Calculated properties

## near-interfacial oxygen vacancy in the Al$_2$O$_3$/Si(001) system, 5.3 Å into amorphous Al$_2$O$_3$ from interface 2, the lower (001) face of Si against Al$_2$O$_3$, site bonded to 3 Al
TASK results
remark: one site in one model; includes a wider rearrangement of the stack; not converged with the cell's size; a lower structure may be missing; the same calculation in HSE06 missed its lab check
transition level above valence band of Si (+2/0): 0.68 eV

## OH-terminated α-cristobalite SiO$_2$(101) with 4.9 OH nm⁻² as single silanols, reaction O-Zr(NMe2)(OH)2* + H2O → O-Zr(OH)3* + HNMe2 (co-reactant's ligand exchange; following O-H* + Zr(NMe2)4 → O-Zr(NMe2)3* + HNMe2 and then O-Zr(NMe2)3* + H2O → O-Zr(NMe2)2(OH)* + HNMe2 and then O-Zr(NMe2)2(OH)* + H2O → O-Zr(NMe2)(OH)2* + HNMe2; the grafted Zr is bonded to one O and one OH of the surface), 1.63 nm² supercell
HSE06-D3(BJ)//r2SCAN+rVV10 results
calculated gap of the thin slab with its surface states (before the step): 5.05 eV
highest occupied level of the slab (before the step, relative to vacuum): -6.11 eV
lowest unoccupied level of the slab (before the step, relative to vacuum): -1.06 eV
calculated gap of the thin slab with its surface states (at the transition state): 4.95 eV
calculated gap of the thin slab with its surface states (after the step, with any gaseous product gone): 7.46 eV
highest occupied level of the slab (after the step, with any gaseous product gone, relative to vacuum): -8.61 eV